First-principles data

* (101)-oriented TiHg surface (P4/mmm, tetragonal), 14.4 Å film: MVS density of electronic states g(E) within roughly 0.2 eV on either side of the Fermi level 0.708 states/eV per atom, spin polarisation near the Fermi level 14.45 %, largest on-site spin moment 1.077 μB
* (10-10)-oriented Sc3Ru2Ir surface (P-3m1, trigonal), 3.9 Å film: PBEsol density of electronic states g(E) within roughly 0.2 eV on either side of the Fermi level 0.733 states/eV per atom
* LaRuIrP2 (P4/nmm, tetragonal): vdW-DF-C09 density of electronic states g(E) within roughly 0.2 eV on either side of the Fermi level 0.355 states/eV per atom
* (110)-oriented Zr4RuRh surface (P4/mmm, tetragonal), 6.9 Å film: HSE06 (remark: doubtful) density of electronic states g(E) within roughly 0.2 eV on either side of the Fermi level 0.770 states/eV per atom
* LaCo2AsN (Cmcm): r2SCAN+rVV10 density of electronic states g(E) within roughly 0.2 eV on either side of the Fermi level 0.580 states/eV per atom, spin polarisation near the Fermi level -21.36 %, largest on-site spin moment 1.384 μB
* (110)-oriented SrCa4Mg surface (P4/mmm, tetragonal), 8.5 Å film: HSE12s density of electronic states g(E) within roughly 0.2 eV on either side of the Fermi level 0.959 states/eV per atom
* Cu2Zn3 (Fdd2, orthorhombic): HSEsol density of electronic states g(E) within roughly 0.2 eV on either side of the Fermi level 0.181 states/eV per atom
* (100)-oriented Y5PdTe4 surface (I4/m, tetragonal), 9.5 Å film: TASK (remark: doubtful) density of electronic states g(E) within roughly 0.2 eV on either side of the Fermi level 0.593 states/eV per atom
* (11-20)-oriented Sc4SnBiN2 surface (P-6m2, hexagonal), 8.3 Å film: PBEsol density of electronic states g(E) within roughly 0.2 eV on either side of the Fermi level 0.683 states/eV per atom
* (11-20)-oriented Ba2RhNi surface (R3m, rhombohedral), 4.2 Å film: r2SCAN+rVV10 density of electronic states g(E) within roughly 0.2 eV on either side of the Fermi level 0.711 states/eV per atom, spin polarisation near the Fermi level -23.23 %, largest on-site spin moment 0.685 μB
* (100)-oriented USbS surface (P4/nmm, tetragonal), 4.0 Å film: PBEsol density of electronic states g(E) within roughly 0.2 eV on either side of the Fermi level 2.051 states/eV per atom, spin polarisation near the Fermi level 87.26 %, largest on-site spin moment 2.178 μB
* (110)-oriented Pt2Pd4In surface (C2/m, monoclinic), 10.7 Å film: r2SCAN density of electronic states g(E) within roughly 0.2 eV on either side of the Fermi level 1.100 states/eV per atom
* VB2 (vanadium diboride), (10-11) thin film, about 8 Å thick: r2SCAN density of electronic states g(E) within roughly 0.2 eV on either side of the Fermi level 0.333 states/eV per atom
* (010)-oriented W3Mo2Ni surface (Amm2, orthorhombic), 9.7 Å film: HISS density of electronic states g(E) within roughly 0.2 eV on either side of the Fermi level 0.533 states/eV per atom
* (110)-oriented MgAgSn surface (I4/mmm, tetragonal), 4.5 Å film: HSE06 density of electronic states g(E) within roughly 0.2 eV on either side of the Fermi level 0.204 states/eV per atom
* Y2PdGe2 (P4/mbm, tetragonal): r2SCAN density of electronic states g(E) within roughly 0.2 eV on either side of the Fermi level 0.580 states/eV per atom
* Ca2Mg3Ag (P63/mmc), (10-10) surface, 10.5 Å film: HSE06 density of electronic states g(E) within roughly 0.2 eV on either side of the Fermi level 0.621 states/eV per atom
* NbNiSi (Pnma), (001) surface, 7.0 Å film: r2SCAN density of electronic states g(E) within roughly 0.2 eV on either side of the Fermi level 0.917 states/eV per atom
* Sc3As2S (Immm, orthorhombic): PBEsol density of electronic states g(E) within roughly 0.2 eV on either side of the Fermi level 0.293 states/eV per atom, G_H 64.76 GPa, isotropic Young's modulus in the Voigt–Reuss–Hill (VRH) scheme 159.0 GPa, ν_VRH 0.227, polycrystalline longitudinal sound velocity 6.291 km s⁻¹, transverse sound velocity v_t of the polycrystalline aggregate 3.737 km s⁻¹
* LaRuIn4 (Pmma), (001) surface, 22.2 Å film: HSE06 density of electronic states g(E) within roughly 0.2 eV on either side of the Fermi level 0.392 states/eV per atom
* (110)-oriented Pt5Zn surface (P4/mmm, tetragonal), 9.7 Å film: optB88-vdW (remark: doubtful) density of electronic states g(E) within roughly 0.2 eV on either side of the Fermi level 1.229 states/eV per atom
* (001)-oriented CaNi4Sn6 surface (I-42m, tetragonal), 9.4 Å film: optB88-vdW density of electronic states g(E) within roughly 0.2 eV on either side of the Fermi level 0.523 states/eV per atom
* (010)-oriented Y6Zn5Al surface (Cmmm, orthorhombic), 22.5 Å film: r2SCAN density of electronic states g(E) within roughly 0.2 eV on either side of the Fermi level 0.811 states/eV per atom
* (100)-oriented Mg6RhAg surface (I4/mmm, tetragonal), 6.8 Å film: HSE06 (remark: doubtful) density of electronic states g(E) within roughly 0.2 eV on either side of the Fermi level 0.273 states/eV per atom